{"compound": "ZnO (zinc oxide)", "system": "missing Zn atom complexed with a substitutional F impurity at the O site, charge +1, spin 1, about Cs symmetry, nucleus: Zn with 4 O at 1.94 to 2.01 Å, 2.01 Å from the atom with the most spin, mean of 2 alike, the higher in isotropic coupling's size of 2 such", "method": "r2SCAN on HSE06 geometries", "⁶⁷Zn quadrupolar coupling constant CQ [MHz]": 13.2, "atomic spin population (Voronoi partitioning) [electrons]": 0.013}
{"compound": "monoclinic InGaZnO4 (IGZO)", "space_group": "P2/m", "system": "substitutional Au impurity at the Ga site, Ga and Zn ordered in rows, charge +1, spin 1/2, about Cs symmetry, nucleus: Zn with 4 O at 1.95 to 2.00 Å, 2.0 Å from the atom with the most spin, mean of 2 alike", "method": "PBEsol on HSE06 geometries", "remark": "the sign means little, as η is near 1", "⁶⁷Zn quadrupolar coupling constant CQ [MHz]": 8.65}